DFT results

| Compound | Symmetry | System | Functional | Remark | Result |
|---|---|---|---|---|---|
| tin selenide (SnSe) | I4/mmm, no. 139 | - | LDA | - | DOS near EF (about ±0.2 eV) 0.195 states/eV per atom; ⟨vF⟩ 5.035 10⁵ m/s |
| YPd2Mg3 | P6/mmm, no. 191 | constrained to the YNi2Mg3 lattice | r2SCAN+rVV10 | - | DOS near EF (about ±0.2 eV) 0.539 states/eV per atom |
| Ge2W | I4/mmm, no. 139 | - | PBEsol | - | DOS near EF (about ±0.2 eV) 0.282 states/eV per atom; ⟨vF⟩ 4.660 10⁵ m/s |
| cubic SrNbO3 | - | - | HSE06 | - | DOS near EF (about ±0.2 eV) 0.195 states/eV per atom |
| WNiCoCu | F-43m, no. 216 | constrained to the WRhCoCu lattice | MGGAC | doubtful | DOS near EF (about ±0.2 eV) 0.306 states/eV per atom; maximum atom-resolved spin moment 1.671 Bohr magnetons |
| NiAs-type ScTe | P63/mmc | -2.4% uniaxial strain along [11-20], other dimensions held | HSE06 | - | DOS near EF (about ±0.2 eV) 0.486 states/eV per atom |
| Ti2CoPd3Ge3 | Amm2 | - | SOGGA | - | DOS near EF (about ±0.2 eV) 0.826 states/eV per atom; electron spin polarization in an energy window around EF 8.63 %; maximum atom-resolved spin moment 1.050 Bohr magnetons |
| ZrTi2N | Cmmm, no. 65 | - | WC | - | DOS near EF (about ±0.2 eV) 0.445 states/eV per atom; ⟨vF⟩ 3.637 10⁵ m/s |
| A15 V3Co | - | +2% (110) biaxial strain, out-of-plane dimension fixed | PBEsol | - | DOS near EF (about ±0.2 eV) 0.805 states/eV per atom; strain energy 15.44 meV atom⁻¹; average in-plane stress (tensile positive) 9.727 GPa |
| Ba2IrPdO6 | Fm-3m, no. 225 | constrained to the Ba2IrNiO6 lattice | PBEsol | doubtful: the cells may be in different spin or electronic states, so their differences needn't come from the stated change | DOS near EF (about ±0.2 eV) 1.177 states/eV per atom; modulus of rigidity (Hill average) 45.90 GPa; VRH-averaged elastic modulus E 127.2 GPa; C11 240.3 GPa; C12 157.8 GPa; C44 49.26 GPa |
| AuCuSO | R3m, no. 160 | - | EV93 | - | DOS near EF (about ±0.2 eV) 0.564 states/eV per atom; ⟨vF⟩ 2.944 10⁵ m/s |
| W2TiSi2C5 | P3m1, no. 156 | - | LDA | doubtful: the average over energy may be far from the value at the Fermi level itself, and can even change the other way | DOS near EF (about ±0.2 eV) 0.513 states/eV per atom |
| IrCoNi2Al4 | I4mm, no. 107 | - | LDA | - | DOS near EF (about ±0.2 eV) 0.508 states/eV per atom |
| ZrTiSe2Te2 | P3m1, no. 156 | - | TM | - | DOS near EF (about ±0.2 eV) 0.305 states/eV per atom |
| Ta6FeP2 | P-62m, no. 189 | +3.38% [1-100]/[11-20] shear strain | LDA | - | DOS near EF (about ±0.2 eV) 0.704 states/eV per atom |
| titanium monosulfide (TiS) | P63/mmc, no. 194 | - | BEEF-vdW | - | DOS near EF (about ±0.2 eV) 0.645 states/eV per atom; ⟨vF⟩ 2.562 10⁵ m/s |